First-principles data

Formula	Symmetry	System	Functional	Result
βII-FeLi2SiO4	-	-	r²SCAN+U and HSE06	static dielectric constant 7
BiLaCaTe	R3m	hole carriers	HSE06 with spin–orbit coupling	highest power factor over relaxation time (with a coefficient of at least 100 microvolt per K, 300 K) 2.6 ×10¹⁰ W/(m K² s)